Calculated properties

## monoclinic Mo2As2P (Cm, No. 8)
DFT-LDA results
remark: doubtful: it includes the strain energy of another functional's geometry
formation energy referenced to the C2/m phases of Mo2P3 and Mo2As3: 8.947 meV/atom

## orthorhombic NbCuSn(010) slab (Pnma, No. 62), 7.8 Å thin film
HSE results
calculated energy gap: 0.00 eV

## ZrPd2Si2 (Cmc21), (010) surface, 16.8 Å film
GAM results
work function φ: 4.20 eV

## ZrMoN2 (R-3), neutral Mo-on-Zr antisite (site 2 of 2), 48-atom cell
OFR2 results
DOS within ~0.4 eV of EF: 0.322 states/eV per atom

## La2AgSi3 (Fmmm), neutral Ag-on-Si antisite (site 2 of 2), 24-atom cell
r²SCAN results
mean outward NN displacement Δr around the defect: 0.093 Å
maximum host-atom displacement: 0.127 Å

## Na3FeF6 (P21/c), Mn substituting for Fe, 1 in 4
r²SCAN results
total spin moment per cell: 19 Bohr magnetons
highest spin magnetic moment among all atomic sites: 4.168 Bohr magnetons

## SrNi2Ge (P63/mmc), Pd substituting for Ni, 1 in 16
r2SCAN+rVV10 results
substitutional energy: -0.39 eV

## tetragonal Ca2Mg3La (P4/mmm, No. 123)
r2SCAN+SOC results
DOS within ~0.4 eV of EF: 0.917 states/eV per atom